Computed values

## MgHfSb$_{2}$O$_{8}$ (space group Cmmm, orthorhombic)
r2SCAN results
theoretical density: 6.80 g cm⁻³
energy above the convex hull of competing phases: 34 meV atom⁻¹
cohesive energy: 5.37 eV per atom